| crystal | symmetry | theory | result |
|---|---|---|---|
| hafnium zirconium palladium arsenide (HfZr₂Pd₄As₄) | Pm | r2SCAN meta-GGA | Hf 5d electron count per atom (filled states) 3.0; hafnium 5d band centre (filled states only, Fermi level at zero) -3.20 eV; Zr 4d electron count per atom (filled states) 3.0; zirconium 4d band centre (filled states only, Fermi level at zero) -2.97 eV; Pd 4d electron count per atom (filled states) 9.2; palladium 4d band centre (filled states only, Fermi level at zero) -3.72 eV |
| intermetallic Ba₃Rh₂In₄ | C2/m | r2SCAN meta-GGA | Ba 5p electron count per atom (filled states) 5.9; barium 5p band centre (filled states only, Fermi level at zero) -13.86 eV; Rh 4d electron count per atom (filled states) 8.6; rhodium 4d band centre (filled states only, Fermi level at zero) -1.92 eV; In 5s electron count per atom (filled states) 1.4; indium 5s band centre (filled states only, Fermi level at zero) -5.33 eV |
| Pd5Zn4In | P4/mmm | r2SCAN meta-GGA | In 5p electron count per atom (filled states) 2.3; indium 5p band centre (filled states only, Fermi level at zero) -3.88 eV |
| calcium copper zinc germanide (Ca₂CuZn₃Ge₄) | P4̄m2 | r2SCAN meta-GGA | Ge 4p electron count per atom (filled states) 3.7; germanium 4p band centre (filled states only, Fermi level at zero) -3.03 eV |
| HfAuZn | P63/mmc | r2SCAN meta-GGA | Hf 5d electron count per atom (filled states) 3.4; hafnium 5d band centre (filled states only, Fermi level at zero) -2.51 eV; Au 5d electron count per atom (filled states) 9.6; gold 5d band centre (filled states only, Fermi level at zero) -5.46 eV; Zn 3d electron count per atom (filled states) 9.9; zinc 3d band centre (filled states only, Fermi level at zero) -7.68 eV |
| intermetallic Ti₃Tc₂Ag | P4/mmm | r2SCAN meta-GGA | Ti 3d electron count per atom (filled states) 2.8; titanium 3d band centre (filled states only, Fermi level at zero) -2.00 eV; Tc 4d electron count per atom (filled states) 6.3; technetium 4d band centre (filled states only, Fermi level at zero) -2.27 eV; Ag 4d electron count per atom (filled states) 9.7; silver 4d band centre (filled states only, Fermi level at zero) -5.53 eV |
| lanthanum tin selenide (La₅Sn₂Se₂) | Cmce | r²SCAN+rVV10 | Sn 5p electron count per atom (filled states) 2.8; tin 5p band centre (filled states only, Fermi level at zero) -1.99 eV; Se 4p electron count per atom (filled states) 4.5; selenium 4p band centre (filled states only, Fermi level at zero) -4.31 eV |
| cobalt nickel germanide (Co₂NiGe) | P4/mmm | r2SCAN meta-GGA | Ge 4p electron count per atom (filled states) 3.1; germanium 4p band centre (filled states only, Fermi level at zero) -4.87 eV |
| orthorhombic LuLaO₃ | - | r2SCAN meta-GGA | Lu 4f electron count per atom (filled states) 14; normalized first moment of the occupied Lu 4f projected density of states about the VBM -1.42 eV; O 2p electron count per atom (filled states) 4.9; normalized first moment of the occupied O 2p projected density of states about the VBM -1.81 eV |
| Sr3WO6 | R-3 | r2SCAN meta-GGA | W 5d electron count per atom (filled states) 3.0; normalized first moment of the occupied W 5d projected density of states about the VBM -3.66 eV; O 2p electron count per atom (filled states) 5.1; normalized first moment of the occupied O 2p projected density of states about the VBM -1.63 eV |
| KN₂SO₂F₅ | P2₁/m | r²SCAN+rVV10 | O 2p electron count per atom (filled states) 4.5; normalized first moment of the occupied O 2p projected density of states about the VBM -2.54 eV; F 2p electron count per atom (filled states) 5.3; normalized first moment of the occupied F 2p projected density of states about the VBM -5.18 eV |
| scandium magnesium gallium nitride (Sc₂MgGaN) | P4/mmm | r2SCAN meta-GGA | Sc 3d electron count per atom (filled states) 1.7; scandium 3d band centre (filled states only, Fermi level at zero) -2.43 eV; Ga 4s electron count per atom (filled states) 1.3; gallium 4s band centre (filled states only, Fermi level at zero) -6.40 eV; Ga 4p electron count per atom (filled states) 3.1; gallium 4p band centre (filled states only, Fermi level at zero) -1.73 eV |
| C₁₄H₁₀ClNO₂ | P1̄ | r²SCAN+rVV10 | N 2p electron count per atom (filled states) 3.2; normalized first moment of the occupied N 2p projected density of states about the VBM -5.90 eV; Cl 3p electron count per atom (filled states) 5.1; normalized first moment of the occupied Cl 3p projected density of states about the VBM -3.52 eV |
| CaAg5In2 | Immm | r2SCAN meta-GGA | Ag 4d electron count per atom (filled states) 9.8; silver 4d band centre (filled states only, Fermi level at zero) -4.94 eV; In 5s electron count per atom (filled states) 1.5; indium 5s band centre (filled states only, Fermi level at zero) -5.52 eV; In 5p electron count per atom (filled states) 2.6; indium 5p band centre (filled states only, Fermi level at zero) -2.49 eV |
| calcium rhodium iridium germanide (Ca₂RhIr₃Ge₄) | P4̄m2 | r2SCAN meta-GGA | Rh 4d electron count per atom (filled states) 8.5; rhodium 4d band centre (filled states only, Fermi level at zero) -2.86 eV; Ir 5d electron count per atom (filled states) 8.2; iridium 5d band centre (filled states only, Fermi level at zero) -3.09 eV; Ge 4s electron count per atom (filled states) 1.5; germanium 4s band centre (filled states only, Fermi level at zero) -9.49 eV |
| strontium lanthanum rhodium oxide (SrLa₂RhO₆) | P2₁/c | r2SCAN meta-GGA | O 2p electron count per atom (filled states) 4.9; normalized first moment of the occupied O 2p projected density of states about the VBM -2.97 eV |
| strontium lead tin bromide (SrPbSnBr₆) | P4₂nm | r²SCAN+rVV10 | Pb 6s electron count per atom (filled states) 2.0; normalized first moment of the occupied Pb 6s projected density of states about the VBM -6.99 eV; Pb 6p electron count per atom (filled states) 1.3; Sn 5s electron count per atom (filled states) 2.0; normalized first moment of the occupied Sn 5s projected density of states about the VBM -4.94 eV; Sn 5p electron count per atom (filled states) 1.4 |
| gallium aluminum silicide (GaAl₁₄Si) | Amm2 | r2SCAN meta-GGA | Ga 4s electron count per atom (filled states) 1.1; gallium 4s band centre (filled states only, Fermi level at zero) -5.81 eV; Ga 4p electron count per atom (filled states) 2.1; gallium 4p band centre (filled states only, Fermi level at zero) -4.63 eV; Al 3p electron count per atom (filled states) 2.0; aluminum 3p band centre (filled states only, Fermi level at zero) -4.67 eV |
| C₁₂H₃₂N₂O₉ | C2 | r²SCAN+rVV10 | C 2p electron count per atom (filled states) 2.8; normalized first moment of the occupied C 2p projected density of states about the VBM -4.24 eV; H 1s electron count per atom (filled states) 0.6; normalized first moment of the occupied H 1s projected density of states about the VBM -4.97 eV; O 2p electron count per atom (filled states) 4.6; normalized first moment of the occupied O 2p projected density of states about the VBM -3.20 eV |
| La2Pd4PtSn3 | P-4m2 | r2SCAN meta-GGA | Pt 5d electron count per atom (filled states) 9.1; platinum 5d band centre (filled states only, Fermi level at zero) -2.78 eV; Sn 5s electron count per atom (filled states) 1.4; tin 5s band centre (filled states only, Fermi level at zero) -7.78 eV; Sn 5p electron count per atom (filled states) 2.7; tin 5p band centre (filled states only, Fermi level at zero) -2.96 eV |
| C₂₃H₁₃Cl₂NO | P1̄ | r²SCAN+rVV10 | N 2p electron count per atom (filled states) 3.5; normalized first moment of the occupied N 2p projected density of states about the VBM -4.70 eV; Cl 3p electron count per atom (filled states) 5.1; normalized first moment of the occupied Cl 3p projected density of states about the VBM -3.98 eV |
| sodium lithium zinc fluoride (NaLiZnF₄) | Cmcm | r2SCAN meta-GGA | Zn 3d electron count per atom (filled states) 9.9; normalized first moment of the occupied Zn 3d projected density of states about the VBM -2.52 eV; F 2p electron count per atom (filled states) 5.8; normalized first moment of the occupied F 2p projected density of states about the VBM -1.51 eV |
| intermetallic AgZn₆Ga₁₂ | R3̄ | r2SCAN meta-GGA | Ag 4d electron count per atom (filled states) 9.7; silver 4d band centre (filled states only, Fermi level at zero) -5.54 eV; Zn 3d electron count per atom (filled states) 9.9; zinc 3d band centre (filled states only, Fermi level at zero) -7.82 eV; Ga 4s electron count per atom (filled states) 1.3; gallium 4s band centre (filled states only, Fermi level at zero) -6.16 eV |
| C₂₂H₂₀F₁₂HgN₄P₂ | P1̄ | r²SCAN+rVV10 | N 2p electron count per atom (filled states) 3.1; normalized first moment of the occupied N 2p projected density of states about the VBM -5.87 eV; H 1s electron count per atom (filled states) 0.7; normalized first moment of the occupied H 1s projected density of states about the VBM -5.62 eV; Hg 5d electron count per atom (filled states) 9.8; normalized first moment of the occupied Hg 5d projected density of states about the VBM -5.93 eV |